Formula; Symmetry; System; Functional; Remark; Result; lab value
CuAl2(10-10) surface; P-3m1, No. 164; 9.8 Å thick layer; PBEsol; -; work function 4.20 eV; -
Au9HgSn2; C2; -; r2SCAN; -; energy of formation 0.01 eV per atom; -
In2O3(001) surface; C2/c, No. 15; 10.6 Å thick layer; LDA; -; electron affinity 5.33 eV; In2O3 (Ia-3): electron affinity 4.45 eV
Hf2Se3S; Cm, No. 8; -; PET-OMat-S+D3(BJ) (machine-learned potential); -; bulk modulus 38 GPa; -
NaCl-type BiY(110) surface; -; 8.8 Å thick layer; WC; doubtful: it includes the strain energy of another functional's geometry; surface energy 1.03 J/m²; -
TiSiO4; Pmc21, No. 26; -; PBEsol; -; "lattice constant a 5.630 Å; lattice constant b 7.632 Å; lattice constant c 5.229 Å; density 2.068 g/cm³; mean distance to the nearest neighbour 1.683 Å; mean distance from Ti to its 4 nearest neighbours 1.803 Å"; -
FeNi(11-20) surface; P-6m2, No. 187; 8.6 Å thick layer; PBEsol; -; net moment 1.70 μB per atom; -
Al2GaIn2Sb5; Cm, No. 8; -; RPBE; -; calculated gap between filled and empty levels 0.000 eV; -
CuInSe2; P3m1; Cd substituting for In, under +1% of biaxial strain in the (0001) plane (on the ordered crystal's own axes), 25% Cd; LDA; -; calculated gap between filled and empty levels 0.000 eV; -
Cr2Ti3N5; C2/m, No. 12; -; TPSS; -; calculated band gap 0.00 eV; -
antifluorite K2Se; Fm-3m; neutral Se vacancy, 24-atom cell, Se-rich; LDA; -; defect formation energy 3.93 eV; -
WMoSe2Te2; P-6m2; V substituting for W, 1 in 4; LDA; doubtful: it includes the strain energy of another functional's geometry; substitution energy -0.41 eV; -